Computed values

free-standing (100) slab of nonpolar orthorhombic (Pbcn) Hf₀.₅Zr₀.₅O₂ with 6 cation layers, indexed on a 4.9 × 5.7 × 5.2 Å cell, Hf and Zr in alternate planes, with 1 HF taken up on each face per 30 Å² cell by r2SCAN+rVV10 (remark: not checked against measurements) -> effective CN in cation plane 1, numbered from the surface inward and averaged over both faces 5.2, effective CN in cation plane 2, numbered from the surface inward and averaged over both faces 5.9, effective CN in cation plane 3, numbered from the surface inward and averaged over both faces 5.8